Calculated properties

When the ligand transfer F* + BBr3 → Br* + BFBr2, which hands Br to a top Zr atom (originally bonded to 5 F and 3 O) on fluorinated ($\bar{1}$11) facet of m-ZrO$_{2}$ carrying 18.0 F per square nanometre (1.33 nm² surface cell) is calculated with transition-state theory on rev-vdW-DF2//r2SCAN+rVV10 (remark: r2SCAN+rVV10 missed its lab check on barriers; a higher saddle may lie on the way; the starting site has a lower form; the surface is metastable, as it has a lower form), the log10 of the rate of crossing the barrier in s⁻¹ (from the gas at 1 Torr, per free site, 150 °C) is -1.8, the log10 of the rate of crossing the barrier in s⁻¹ (from the gas at 1 Torr, per free site, 250 °C) is -1.3, the log10 of the rate of crossing the barrier in s⁻¹ (from the gas at 1 Torr, per free site, 350 °C) is -0.9, the log10 of the rate constant of crossing the barrier in s⁻¹ (from the adsorbed state, 150 °C) is 6.2, the log10 of the rate constant of crossing the barrier in s⁻¹ (from the adsorbed state, 250 °C) is 7.3 and the log10 of the rate constant of crossing the barrier in s⁻¹ (from the adsorbed state, 350 °C) is 8.1.